DFT-r2SCAN run on Pd8GaSn2 [Immm] finished: imaginary part of the interband dielectric function at 3 eV = 9.2, imaginary part of the interband dielectric function at 5 eV = 5.9
DFT-r2SCAN run on Y10Si17 [Imm2] finished: single-crystal elastic constant C11 = 163 GPa, single-crystal elastic constant C12 = 65.9 GPa, single-crystal elastic constant C13 = 64.9 GPa, single-crystal elastic constant C22 = 164 GPa, single-crystal elastic constant C23 = 26.2 GPa, single-crystal elastic constant C33 = 168 GPa
DFT-r2SCAN run on SrNiAl3 [Pnma] finished: number of 3d electrons per nickel atom in filled states = 8.9, centre of gravity of the occupied Ni 3d states with respect to the Fermi energy = -2.25 eV, number of 3p electrons per aluminum atom in filled states = 2.4, centre of gravity of the occupied Al 3p states with respect to the Fermi energy = -2.89 eV
DFT-r2SCAN run on Rb2ZnPdF6 [Fm-3m] finished: energy separation to the next valence band of the same spin = 0.52 eV